HSE06 (partly with r²SCAN force constants) + T-matrix and Boltzmann transport predicts that B_C in 4H-silicon carbide (4H structure, k site of the C sublattice, charge-neutral, 1 unpaired spin, 1E20 defects/cm3) (remark: the same calculation in r2SCAN missed its lab check; leaves out scattering by the defect's spin or reorientation; rough, as its electronic state depends on the k-points; the force constants are rough) has an average defect scattering rate of 2 THz phonons from the force-constant difference alone of 1.6 ns⁻¹, an average defect scattering rate of 3 THz phonons from the force-constant difference alone of 10 ns⁻¹, an average defect scattering rate of 4 THz phonons from the force-constant difference alone of 50 ns⁻¹, an average defect scattering rate of 6 THz phonons from the force-constant difference alone of 170 ns⁻¹, an average defect scattering rate of 8 THz phonons from the force-constant difference alone of 110 ns⁻¹ and an average defect scattering rate of 12 THz phonons from the force-constant difference alone of 80 ns⁻¹.
HSE06 on r²SCAN geometries predicts that an O atom (bonded to 1 In, 1 Ga and 2 Zn; 3.03 Å from the defect) at an O vacancy (charge +2; the missing O was bonded to 1 In and 3 Zn; nearest metals Zn at 1.9 Å, Zn at 2.1 Å, In at 2.6 Å, Zn at 2.9 Å and Ga at 3.3 Å) in amorphous InGaZnO4 generated with a cooling rate of 270 K/ps (remark: such values missed their lab check; a learned potential made the glass; includes a lasting rearrangement of the glass) has a ¹⁷O QCC (C_Q) of -2.83 MHz.